First-principles data

compound, symmetry, method, result
elpasolite-type K2NaGaF6, "Fm-3m, #225", r²SCAN shifted to the HSE06 gap, refractive index at long wavelengths 1.41; electronic permittivity 1.99; refractive index at 589 nm 1.41; Abbe number 110; onset of direct absorption at 1 per μm 9.12 eV; calculated onset above band gap 0.40 eV
BaAg4Cu3F12, "Im-3, #204", r²SCAN shifted to the HSE06 gap, refractive index at long wavelengths 1.69; electronic permittivity 2.85; refractive index at 589 nm 1.75; Abbe number 12; onset of direct absorption at 1 per μm 3.12 eV; calculated onset above band gap 0.05 eV
Sn3(PO4)2, "P21/c, #14", r²SCAN shifted to the HSE06 gap, refractive index at long wavelengths 1.83; electronic permittivity 3.35; refractive index at 589 nm 1.88; birefringence at long wavelengths 0.048; birefringence at 589 nm 0.058; Abbe number 24
LaErS3, "Pnma, #62", r²SCAN shifted to the HSE06 gap, refractive index at long wavelengths 2.55; electronic permittivity 6.50; refractive index at 589 nm 2.74; birefringence at long wavelengths 0.038; birefringence at 589 nm 0.052; onset of direct absorption at 1 per μm 2.51 eV